DFT results

MS-PBEl run on Rb2AsOF5 (space group I4mm, no. 107) finished: formation energy = -2.27 eV per atom